Simulation summary

BiCdClO2 (P2_1/m) by G0W0@r2SCAN (with r2SCAN's spin-orbit coupling added) => theoretical spin-orbit-corrected G0W0 minimum direct gap 4.63 eV, theoretical E_g,dir − E_g (G0W0+SOC) 0.08 eV
CNORb (Pbcm) by G0W0@r2SCAN (with r2SCAN's spin-orbit coupling added) => theoretical spin-orbit-corrected G0W0 minimum direct gap 8.23 eV, theoretical E_g,dir − E_g (G0W0+SOC) 0.00 eV
BiClO2Sr (P2_1/m) by G0W0@r2SCAN (with r2SCAN's spin-orbit coupling added) => theoretical spin-orbit-corrected G0W0 minimum direct gap 5.50 eV, theoretical E_g,dir − E_g (G0W0+SOC) 0.34 eV
AlH5K2Na (Pmm2) by G0W0@r2SCAN => theoretical spin-orbit-corrected G0W0 minimum direct gap 1.65 eV, theoretical E_g,dir − E_g (G0W0+SOC) 0.04 eV